Simulation summary

- Ni₃In₂Bi (#187): HSE06 hybrid DFT density of states within about 0.4 eV of the Fermi level 0.285 states/eV per atom
- Si₇Ge₅ (#8): r2SCAN meta-GGA density of states within about 0.4 eV of the Fermi level 0.311 states/eV per atom
- HfPt4Se7Te3 (P3m1), on the lattice of HfSn4Se7Te3: OFR2 density of states within about 0.4 eV of the Fermi level 0.277 states/eV per atom
- Sr4Pd2Au (R3m), R3m order with 50% unlike pairs: r2SCAN meta-GGA density of states within about 0.4 eV of the Fermi level 0.516 states/eV per atom, energy relative to the R-3m order with 100% unlike pairs -8.564 meV/atom
- Nb₄Mn₄Ni₄Zn₃Ga (#215): HISS density of states within about 0.4 eV of the Fermi level 0.255 states/eV per atom
- MnNi₂ (#11), +3% strain applied along the [100] axis: r2SCAN meta-GGA (remark: doubtful: the cells may be in different spin or electronic states, so their differences needn't come from the stated change) density of states within about 0.4 eV of the Fermi level 1.014 states/eV per atom, spin polarisation near the Fermi level -13.36 %, largest spin moment on one atom 3.682 μB
- Ta2WMoCo8 (P3m1): HSE06 hybrid DFT density of states within about 0.4 eV of the Fermi level 0.484 states/eV per atom, spin polarisation near the Fermi level -14.02 %, largest spin moment on one atom 2.235 μB
- Mo6Co7 (R-3m), at 1.5 GPa: N12 density of states within about 0.4 eV of the Fermi level 1.229 states/eV per atom, spin polarisation near the Fermi level -4.64 %, largest spin moment on one atom 0.832 μB
- LaFe12 (I4/mmm): HSE06 hybrid DFT density of states within about 0.4 eV of the Fermi level 0.513 states/eV per atom, spin polarisation near the Fermi level -54.96 %, largest spin moment on one atom 3.115 μB
- ordered LaCuZn₀.₅Cd₀.₅ (#164): r2SCAN meta-GGA density of states within about 0.4 eV of the Fermi level 0.760 states/eV per atom
- sigma-phase Ta₂Al, +3.6% (110) biaxial strain: HSE06 hybrid DFT density of states within about 0.4 eV of the Fermi level 0.447 states/eV per atom
- AuCu₂GaS₄ (#42): GAM density of states within about 0.4 eV of the Fermi level 0.624 states/eV per atom
- Ag4S3 (I41/amd): HSE06 hybrid DFT density of states within about 0.4 eV of the Fermi level 0.329 states/eV per atom
- ordered ScHf₂.₅Zr₀.₅N₄ (#139): DFT-LDA density of states within about 0.4 eV of the Fermi level 0.287 states/eV per atom
- ordered Pt₂CdIn₀.₅Ga₀.₅ (#123): r2SCAN meta-GGA density of states within about 0.4 eV of the Fermi level 0.306 states/eV per atom
- Mg3WPd12 (P4/mmm): DFT-LDA density of states within about 0.4 eV of the Fermi level 0.723 states/eV per atom